Calculated properties

G0W0@ωB97X-D3(BJ)//ωB97X-D3(BJ) predicts that gaseous ZrEt (name: ethylzirconium) (remark: not checked against measurements; a ground state's spin is unsure) has a binding energy of occupied level 1 (counted from the highest, with levels of like energy grouped) of 5.9 eV, a binding energy of occupied level 2 (counted from the highest, with levels of like energy grouped) of 6.5 eV, a binding energy of occupied level 3 (counted from the highest, with levels of like energy grouped) of 6.9 eV, a binding energy of occupied level 4 (counted from the highest, with levels of like energy grouped) of 9.4 eV, a binding energy of occupied level 5 (counted from the highest, with levels of like energy grouped) of 12.6 eV and a binding energy of occupied level 6 (counted from the highest, with levels of like energy grouped) of 13.1 eV.
r2SCAN gives Ge on Al's site next to Hf on Al's site in wurtzite AlN (P63mc) (charge -2) a Bader charge of N (one atom 2.1 Å from the defect's centre) of -2.20 e, a Bader charge of N (one atom 2.2 Å from the defect's centre) of -2.23 e, a Bader charge of N (mean over 2 atoms 2.7 Å from the defect's centre) of -2.29 e, a Bader charge of Al (mean over 2 atoms 2.7 Å from the defect's centre) of 2.40 e, a Bader charge of Al (mean over 2 atoms 2.9 Å from the defect's centre) of 2.41 e and a Bader charge of N (one atom 3.0 Å from the defect's centre) of -2.22 e.
LDA predicts that Ruddlesden-Popper Sr5Ti4O13 with 2 Pb for Sr in 2 formula units (lowest arrangement found, stress-free, space group P-1, the ideal Ruddlesden-Popper cell's axes a ≤ b, single domain at 0 K and fixed strain) (remark: the same calculation in r2SCAN+rVV10 missed its lab check) has a permittivity between fields of ±1 MV/cm (along a) of 151, a polarization induced by 1 MV/cm (along a) of 13.26 μC/cm² and an energy density stored at 1 MV/cm (along a) of 5.47 J/cm³.
HSE06 on r2SCAN+rVV10 geometries predicts that wz-ZnO with Zr and compensating vacancies on 4.17% and 4.17% of the cation lattice sites, respectively (zero stress, one Zn₄₄Zr₂O₄₈ SQS supercell, coherent switching path through the planar layered-hexagonal structure) (remark: not checked against measurements) has a switching barrier of 90.2 meV per formula unit.
PBEsol on rescaled r2SCAN geometries predicts that a self-supporting film (orientation (101), thickness 1.22 nm) of Al₃Zr (I4/mmm) (D0₂₃ structure, symmetric Al-terminated slab of 25 layers, cut 0.49 Å above the next Al atomic plane, T = 300 K, transport direction [11̄1̄]) (remark: not checked against measurements) has a ballistic conductance per width (Fermi level shifted by -0.2 eV) of 4.56 G₀/nm, a ballistic conductance per width (Fermi level shifted by -0.1 eV) of 4.57 G₀/nm, a ballistic conductance per width (Fermi level shifted by +0.1 eV) of 4.12 G₀/nm and a ballistic conductance per width (Fermi level shifted by +0.2 eV) of 3.96 G₀/nm.
harmonic transition-state theory on rev-vdW-DF2 predicts that the reaction Ru(acac)3* → Ru(CH₃C(O)CHC(CH₂)O)(acac)2* + H* on Ru(0001) predosed with 5.0 CH₃ per nm² (1.59 nm² cell, acac: acetylacetonate) (remark: this method missed its lab check on clean surfaces' barriers; any barrier to entering the layer is left out; may be too fast, as any rise to the separated fragments isn't counted) has a log10 of the reaction probability per collision from the gas (300 °C, if the layer doesn't block it) of -1.3.
RPBE-D3(0) on r2SCAN+rVV10 geometries gives one Br atom on free-standing graphene with a divacancy whose 4 rim atoms each carry one H (landing-site geometry) a net spin moment of 0.99 μB.
DD-PBE0 on HSE06 geometries gives a N vacancy paired with Mn at the Ga position in alpha-GaN (charge +3, spin 2, about Cs symmetry, nucleus: Ga with 4 N at 1.92 to 1.99 Å, 3.13 Å from the atom with the most spin, mean of 2 alike) a net spin on the atom (in its Voronoi cell) of 0.003 electrons.
binary-encounter-Bethe (BEB) theory on G0W0 levels//ωB97X-D3(BJ) predicts that gaseous MoCl2Br3 (name: tribromodichloromolybdenum) (remark: not checked against measurements) has a peak total electron-impact ionization cross section of 24.8 Å² and an electron energy at the peak of the ionization cross section of 64 eV.
PBEsol gives Mn diffusion along the coincidence interface between Rh (111) and the Al-terminated (0001) face of α-Al₂O₃ (periodic interface cell with 3:1 surface cells, 30° between the lattices, Al₂O₃ strain -2.2% × -2.2%) (remark: the same calculation in r2SCAN missed its lab check; an idealized interface; the cell's two interfaces act on each other across the thin layer) an energy of the substitutional Mn above the most stable state of Mn there of 0.00 eV, an energy of the pair of substitutional Mn and a vacancy on Rh sites above the most stable state of Mn there of 1.18 eV and an energy of the Mn interstitial or interstitialcy above the most stable state of Mn there of 1.28 eV.
transition-state theory with Eckart tunneling on ωB97M-V//ωB97X-D3(BJ) predicts that the gas-phase ligand exchange Rh(Me-amd)(CO)2 + SiH2Cl2 → RhCl(CO)2 + SiH2ClN(C(CH3)(NCH3))(CH3) (Me-amd: N,N'-dimethylacetamidinate) (remark: not checked against measurements; a lower saddle may exist) has a log10 of the rate constant in cm³ molecule⁻¹ s⁻¹ (100 °C, high-pressure limit) of -19.2, a log10 of the rate constant in cm³ molecule⁻¹ s⁻¹ (200 °C, high-pressure limit) of -18.6, a log10 of the rate constant in cm³ molecule⁻¹ s⁻¹ (300 °C, high-pressure limit) of -18.2 and a log10 of the rate constant in cm³ molecule⁻¹ s⁻¹ (400 °C, high-pressure limit) of -17.9.
HSE06 predicts that the Ge-Ge + F complex at a regular bond near the GeO₂/Ge(001) interface (Ge side of interface 1, d = 1.1 Å) (remark: one site in one model; shallow levels aren't counted) has a stable charge with the Fermi level at the VBM of Ge of 1 e and a stable charge with the Fermi level at the CBM of Ge of -1 e.
PBEsol gives Ca diffusion in bulk Rh (remark: the same calculation in r2SCAN missed its lab check) a migration barrier of the pair of substitutional Ca and a vacancy on Rh sites of 1.95 eV.
LDA predicts that Sr- and Ta-codoped o-HfO₂ (Pca2₁), Sr at 3.12% and Ta at 6.25% of the cation sublattice (0 GPa, Hf₂₉Ta₂SrO₆₄ quasirandom supercell, single configuration, single domain, 1-axis on the long axis, 3-axis on the polarization vector as defined from cubic fluorite) (remark: not checked against measurements) has an elastic constant C44 of 94 GPa, an elastic constant C55 of 98 GPa and an elastic constant C66 of 139 GPa.
r2SCAN-D4//ωB97X-D3(BJ) predicts that the gas-phase dissociative ionization e⁻ + CrO2H(NMe2) → Cr(O)H(NMe2)⁺ + O + 2 e⁻ (remark: not checked against measurements; the double hybrid and the other functionals disagree) has a thermochemical threshold energy at 0 K of 13.75 eV.
rev-vdW-DF2 with HSE06 band edges gives vanadium at the Al position in MgAl₂O₄ spinel (Fd3̄m) (chemical potentials referenced to the elemental phases) (remark: not checked against measurements) a formation energy with Fermi level in mid gap of 2.61 eV and a most stable charge with Fermi level in mid gap of 0.00 e.